First-principles data

Task: estimate the SCAN+rVV10 result for the As_Se defect (site 1 of 3) in monoclinic Hg4Zn2Se3Te3 in Pm (1/6 substitution) (remark: doubtful: it includes the strain energy of another functional's geometry).
Answer: energy of substitution 0.99 eV

Q: What does HISS give for trigonal Ru3CuAl2(11-20) in P-3m1 (6.3 Å slab)?
A: The N(E) within ~0.2 eV of EF is 0.646 states/eV per atom.

Task: estimate the LAK result for the In_P^{0} defect (site 1 of 4) in rhombohedral InAl3P4 in R3m (supercell size: 32 atoms) (remark: doubtful).
Answer: net μ_spin per cell 0.222 Bohr magnetons and maximum local spin moment 0.045 Bohr magnetons

Q: What does r2SCAN+D3(BJ)-ATM+SOC give for the Au_Hg defect (site 1 of 2) in orthorhombic CdHg3Te4 in Amm2 (1/12 substitution) (remark: doubtful: it includes the strain energy of another functional's geometry)?
A: The energy of substitution is 0.77 eV.

Task: estimate the SOGGA11 result for the Ti_Sn^{0} defect in tetragonal Ti2CuSn in P4/mmm (supercell size: 32 atoms).
Answer: N(E) within ~0.4 eV of EF 1.122 states/eV per atom

Task: estimate the HSE06+D3(BJ) result for a neutral Pt vacancy (site 5 of 5) in Pt5S5Se4Te in P3m1 (45-atom cell, from the pure elements) (remark: doubtful: it includes the strain energy of another functional's geometry).
Answer: defect formation enthalpy ΔHf 4.57 eV

Q: What does hybrid DFT (HSE06) give for the Ta_W defect (site 1 of 2) in hexagonal W2Ru3Ir3 in P-6m2 (1/6 substitution)?
A: The energy of substitution is -1.02 eV.

Task: estimate the r2SCAN+SOC result for Ta2Nb9 in C2/m.
Answer: N(E) within ~0.4 eV of EF 1.364 states/eV per atom